[PBEsol] perovskite SrTiO3, (111) film at -2% biaxial strain, space group P-1, pseudocubic axes a ≤ b ≤ c, single domain at 0 K and fixed strain (remark: the same calculation in r2SCAN+rVV10 missed its lab check; a very soft mode makes the permittivity uncertain normal to the film; functionals disagree over twofold along one direction; omits the quantum motion that keeps real SrTiO3 non-polar): avg. static dielectric constant κ = 560, static dielectric constant perpendicular to the film = 900, ε_s along a = 620, static dielectric tensor component ε_bb = 590, ε_c(0) = 450
[a collision-limit estimate on PBE0-D3(BJ)] gas-phase reaction Pd(C5Me5)2 → Pd(C5Me5) + C5Me5 (remark: not checked against measurements; a ground state's spin is unsure): log₁₀ of the upper-bound high-pressure-limit rate coefficient in s⁻¹ at 200 °C = -5.5, log₁₀ of the upper-bound high-pressure-limit rate coefficient in s⁻¹ at 300 °C = -0.7, log₁₀ of the upper-bound high-pressure-limit rate coefficient in s⁻¹ at 400 °C = 2.7
[r2SCAN] 4H-SiC, diffusion of the Te_Si-Va_Si complex, path: the lowest for long-range travel within one plane, charge -2 (remark: a rival form or path lies close; not checked against measurements): activation energy for migration under hydrostatic strain, volume change -1.5% = 4.450 eV, activation energy for migration under hydrostatic strain, volume change +1.5% = 4.220 eV, E_m at -2% biaxial (001) in-plane strain = 4.761 eV, E_m at +2% biaxial (001) in-plane strain = 3.922 eV, E_m under [100] uniaxial stress at -1% strain (most favourable orientation) = 4.396 eV, E_m under [100] uniaxial stress at +1% strain (most favourable orientation) = 4.279 eV
[ωB97M-V/SMD//B3LYP-D4] first transition state in the aqueous cleavage of the Si-Si bond of Si(SiH3)2(OH)-SiH3 (a cluster model of silicon) by HF2⁻, no further explicit waters, etchant at 1 mol/L, associative path; at this point: Si-F forms and H transfer: WBI of the Si–Si bond to the leaving group = 0.92, central Si atomic charge (IAO) = 0.58 e, IAO atomic charge on the departing Si atom = 0.30 e, WBI of the forming Si–F bond = 0.13
[r2SCAN+rVV10] H-terminated Si(001)-(2×1), reaction SnH4(g) + H* → SnH3* + H2(g) (exchange with a surface group; the two bonds swap partners) at a surface Ge atom next to Ge, 2.36 nm² cell: transition-state interatomic distance of the Sn–Ge bond made in the reaction = 3.55 Å, R(H-H) in the transition-state geometry, new bond = 0.82 Å, d(Sn–H) at the TS (bond cleaved) = 2.25 Å, d(Ge–H) at the TS (bond cleaved) = 2.25 Å, lower bound on ν‡ (imaginary mode, absolute value) = 262 cm-1
[r2SCAN] α-Al2O3 (space group R-3c), C on Al's site next to Y on Al's site, charge +1, C1 symmetry, local vibrational mode: the 3rd highest of 3, mostly of atoms other than the defect's C (remark: its lab check passed, but had no case like this): harmonic wavenumber ν̃ = 1058 cm-1
[r2SCAN] amorphous In-Ga mixed oxide with a molar In-to-Ga ratio of 1:1, O atom (bonded to 2 In and 1 Ga; to 1 In and 2 Ga without the defect; 3.39 Å from the defect) at interstitial H (charge -1; as a hydroxyl; nearest metals Ga at 2.4 Å, Ga at 2.4 Å, Ga at 2.6 Å, In at 2.9 Å and In at 3.1 Å) (remark: not checked against measurements; a learned potential made the glass; it may ionize in a larger cell; metals trap two of the electrons, and in HSE06 such forms are almost never as stable as charge +1; includes a lasting rearrangement of the glass; without the cell's charged background, about 0.2 eV higher per unit of positive charge; with the core hole its sign may differ): initial-state ΔBE(O 1s) vs. the O mean in the defect-free film = -0.20 eV, initial-state O 1s core-level shift (CLS) from the same atom's binding energy in the pristine structure = -0.60 eV
[r2SCAN+rVV10] bare (110)-oriented molybdenum surface, surface Mo atom (bonded to 10 Mo, and to C and Mo of the adsorbate; 0.1 Å above the adsorbate-free surface's top heavy atom) beside intact adsorbed Mo(C6H6)2, coverage 0.89 per nm² (remark: partly dissociated, with a bond stretched by over 18%; at best metastable, as a reacted form is lower): minimum bond distance r_min(Mo–Mo) = 2.66 Å, longest Mo–Mo bond length = 3.33 Å, Mo–C bond length to the adsorbate = 2.55 Å, Mo–Mo_ads bond length = 2.79 Å
[r2SCAN+rVV10] α-cristobalite SiO2(101) with 4.9 single silanols per nm², etch step (*O)2(*S)SiF + H(g) → (*O)(*S)SiF• + *OH (H• breaking the Si-O back bond, from the O side; S in place of one of the site's O neighbours), 1.63 nm² cell: Bader atomic charge of the reacting oxygen atom in the transition-state structure = -1.56 e, Bader atomic charge of the reacting silicon atom in the transition-state structure = 2.90 e, Bader atomic charge of the reacting hydrogen atom in the transition-state structure = 0.27 e
[r2SCAN on r2SCAN+rVV10 geometries] pristine (-111) facet of m-ZrO2, C atom (bonded to 3 F and C; one of 2 alike) of intact adsorbed hexafluoroacetylacetone (enol), coverage 0.75 per nm² (remark: at best metastable, as a reacted form is lower): net Bader charge of the carbon atom in the ground state = 1.86 e, Q_Bader of C (final state, incl. core-hole charge) = 0.92 e, increase in the adsorbate's Bader electron population with the core hole (an overestimate of the charge transfer) = 0.20, difference between the highest and lowest initial-state C 1s shifts of like atoms = 0.25 eV
[RPBE on rescaled r2SCAN geometries] Al (space group Fm-3m, no. 225), freestanding 2.99 nm thick membrane with (100) surface orientation, made, 15 atomic layers, 300 K, current along [001] (remark: not checked against measurements): width-normalised ballistic conductance for a chemical potential shift of -0.2 eV = 52.3 G₀/nm, width-normalised ballistic conductance for a chemical potential shift of -0.1 eV = 53.2 G₀/nm, width-normalised ballistic conductance for a chemical potential shift of +0.1 eV = 55.4 G₀/nm, width-normalised ballistic conductance for a chemical potential shift of +0.2 eV = 56.6 G₀/nm
[r2SCAN] AlNi (space group Pm-3m, no. 221), under a constant hydrostatic pressure of 4 GPa, in tension along [100], other stresses relaxed, stress and strain counted from the hydrostatic state (remark: past the first instability in r2SCAN): length of the most stretched Ni–Ni bond at 55% tensile strain = 4.402 Å, length of the most stretched Ni–Ni bond at 57.5% tensile strain = 4.473 Å, length of the most stretched Ni–Ni bond at 60% tensile strain = 4.544 Å, length of the most stretched Ni–Ni bond at 62.5% tensile strain = 4.615 Å, length of the most stretched Ni–Ni bond at 65% tensile strain = 4.686 Å, length of the most stretched Ni–Ni bond at 67.5% tensile strain = 4.757 Å
[B2GP-PLYP-D3(BJ)//ωB97X-D3(BJ)] Cl⁺ + Te + 2e⁻ channel in the electron ionization of gas-phase TeCl (remark: not checked against measurements): thermochemical threshold at 0 K = 15.46 eV
[rev-vdW-DF2] 4-atom Mn nanocluster on ML h-BN, lowest form found, unreacted with the surface (remark: the same calculation in r2SCAN+rVV10 missed its lab check; the flat form may be barely stable, or a saddle; its magnetic state differs between methods): island binding energy per atom with respect to well-separated adatoms (> 0 if bound) = 0.95 eV, E_detach (one atom to an isolated adatom) = 1.76 eV, average energy per atom needed to remove all atoms of the cluster from the surface to vacuum as free atoms = 1.11 eV, reaction energy for dissociation into adsorbed fragments of 2 and 2 atoms = 2.31 eV
[LAK on r2SCAN geometries] amorphous 1:1:2 indium-gallium-zinc oxide, O atom (bonded to 4 Zn; 2.43 Å from the defect) at an O vacancy (charge +2; the missing O was bonded to 1 In, 1 Ga and 2 Zn; nearest metals Zn at 1.8 Å, In at 2.3 Å, Zn at 2.5 Å, Zn at 3.0 Å and Ga at 3.1 Å) (remark: such values missed their lab check; a learned potential made the glass; includes a lasting rearrangement of the glass): ¹⁷O NMR quadrupolar coupling parameter C_Q = 2.67 MHz
[RPBE//rev-vdW-DF2] Al(C2H5)2Cl* → Al(C2H5)2* + Cl* on Al/Rh-terminated RhAl(110) (remark: this method puts whole depositions too far uphill): Δ_rE for separately adsorbed species = 0.08 eV